Calculated properties

When TiW2Sn (space group Ama2) is calculated with HSE06, the theoretical bandgap is 0.00 eV.
When Hf2PdSi2 (space group Immm, orthorhombic) (under 4.5 GPa pressure) is calculated with HSEsol, the theoretical bandgap is 0.00 eV.
We ran PET-MAD-S 1.6 (machine-learned potential) on CaAg2InS4 (space group I-42m) and found that its bulk modulus B is 55 GPa.
When SeTeZn2 (space group P3m1, trigonal) is calculated with PBEsol, the lowest q = 0 optical phonon frequency ν_opt (minus sign if imaginary) is 27.73 1/cm.
When InN4Sc2Y (space group Cmmm, orthorhombic) is calculated with HSE06, the bulk modulus B is 197 GPa.
We ran PBEsol on Au2Ga2LaZn (space group P-3m1, trigonal) and found that its near-Fermi-level density of states (DOS, window half-width ≈ 0.2 eV) is 0.466 states/eV per atom, its G_VRH is 27.63 GPa, its Young's modulus (Voigt–Reuss–Hill average) is 75.70 GPa, its elastic stiffness c11 is 163.1 GPa, its elastic stiffness c12 is 91.05 GPa and its elastic stiffness c13 is 66.47 GPa.
When φ-AgIn2 ((001)-plane biaxial strain: -3%, cell clamped out of plane) is calculated with r2SCAN (remark: doubtful: the k-mesh, or the interpolation on it, may be too coarse), the minimum first-shell distance around Ag is 2.868 Å and the longest Ag bond length in the first coordination shell is 2.891 Å.
We ran r2SCAN on LuSc3O6 (space group R3) and found that its εs is 17.9.
We ran r2SCAN on MgIrCuAl (space group F-43m) and found that its crystal density is 9.170 g/cc, its average nearest-neighbor distance ⟨dNN⟩ is 2.623 Å, its unit-cell edge length a is 6.059 Å and its average nearest-neighbor distance at the 8-coordinate Cu site is 2.623 Å.
When Cu7Si (space group Fm-3m) is calculated with r2SCAN+SOC (remark: doubtful: the k-mesh, or the interpolation on it, may be too coarse), the near-Fermi-level density of states (DOS, window half-width ≈ 0.2 eV) is 0.254 states/eV per atom.
When Cu4PdSr (space group F-43m, cubic) is calculated with PBEsol, the heat of formation is -0.08 eV/atom.
When BaMgPt2In (space group I-4m2) is calculated with r2SCAN, the crystal density is 9.453 g/cc, the average nearest-neighbor distance ⟨dNN⟩ is 2.872 Å, the unit-cell edge length a is 4.425 Å, the lattice parameter c is 11.96 Å and the average nearest-neighbor distance at the 4-coordinate In site is 2.746 Å.
We ran rVV10 on In3GaSe3S (space group R3m) (remark: without LO-TO splitting) and found that its highest optical phonon frequency at Γ is 255 1/cm.
When As2F2O6Zr (space group P-3m1, trigonal) is calculated with optB86b-vdW (remark: doubtful), the hole effective mass (harmonic mean over directions) is 2.412 m_e.
When Ge5SSe3Te (space group R3m) is calculated with LDA, the effective mass of electrons is 0.13 m_e.
When Pd5Ti (space group Cmmm, orthorhombic) is calculated with MACE-MPA-0 (machine-learned potential), the heat of formation is -0.47 eV/atom.